thortveitite-type Sc₂Ge₂O₇(110) slab, 10.3 Å film / TM / ionization potential 7.32 eV
tetragonal Ag₈Al(100) slab [I4/mmm], 4.3 Å film / HSE06 (remark: doubtful) / work function 4.07 eV
monoclinic InGa₂P₃(100) slab [C2], 5.9 Å film / WC (remark: doubtful: it includes the strain energy of another functional's geometry) / surface formation energy 0.88 J/m2
tetragonal CrN [I4/mmm] / r2SCAN / unit cell dimension a 2.939 Å / lattice constant c 4.133 Å
cubic LaScAgGa [F4̄3m], neutral antisite scandium on the lanthanum sublattice, 32-atom cell / PBEsol / electronic density of states near the Fermi level (within about 0.4 eV) 0.915 states/eV per atom
tetragonal Ba₂CuN₂ [I4/mmm], neutral boron interstitial, 25-atom cell / HISS / electronic density of states near the Fermi level (within about 0.4 eV) 0.305 states/eV per atom
Mg2GeO4 [Fd-3m], Sr substituting for Mg, 1 in 8 / PBEsol / energy of substitution 1.84 eV
Cr3C [Pnma], (010) surface, 16.5 Å film / HSE06 (remark: doubtful: it includes the strain energy of another functional's geometry) / surface formation energy 3.71 J/m2
orthorhombic Sr₃Zn₂Sn₂ [Immm] / HSEsol / electronic density of states near the Fermi level (within about 0.4 eV) 0.364 states/eV per atom
tetragonal CaScSe₂ [P4/nmm], neutral selenium-site vacancy (next to 5 Ca and 1 Sc), 32-atom cell / WC / electronic density of states near the Fermi level (within about 0.4 eV) 0.429 states/eV per atom
RbLiZnO2 [I-4m2], (100) surface, 3.5 Å film / r2SCAN+D3(BJ) / CBM depth below vacuum 1.69 eV
infinite-layer SrCuO2 [P4/mmm], Mo substituting for Sr, 1 in 8 / PBEsol+SOC (remark: doubtful) / net magnetic moment of the simulation cell (spin only) 1.858 μ_B
tetragonal Hf₄SiP(101) slab [P4/mcc], 8.1 Å film / r2SCAN+SOC (remark: doubtful: it includes the strain energy of another functional's geometry) / surface formation energy 2.22 J/m2
hexagonal Ti₂Co₃Ge [P6₃/mmc] / HISS / electronic density of states near the Fermi level (within about 0.4 eV) 0.539 states/eV per atom
In5Ge [Cmmm], (100) surface, 10.6 Å film / HSE03 / calculated bandgap energy 0.00 eV
orthorhombic TiCo(100) slab [Pnma], 13.0 Å film / r2SCAN / work function 3.38 eV